DFT results

We ran r2SCAN+rVV10 on the band of the rock of CH3 bonded to N (mixed with the antisymmetric N-C stretch of CH3 bonded to N; the 3rd highest in wavenumber of 3 such; 6 modes per cell) at the reacting site after the step Ge-O-H* + Hf(NMe2)4 → Ge-O-Hf(NMe2)3* + HNMe2 (earlier: GeCl4 binds at O-H and loses Cl as HCl, then H2O replaces the grafted group's Cl with OH, releasing HCl (three times)) on α-cristobalite SiO2(101) with 4.9 single silanols per nm² (1.6 nm² cell) (remark: such values missed their lab check in r2SCAN+rVV10; the product may have lower forms) and found that its lowest harmonic frequency in the band is 1070 1/cm and its ω_harm (highest mode of the band) is 1109 1/cm.